First-principles data

With PBE0-D3(BJ), we obtain for gaseous Cr(CO)5(NMe3) a shortest Cr-C distance (centre to ligand) of 1.830 Å, a longest Cr-C distance (centre to ligand) of 1.883 Å, a Cr-N distance (centre to ligand) of 2.273 Å, an intrinsic atomic orbital charge on the central Cr of 0.36 e and a Bader charge on the central Cr of 1.19 e.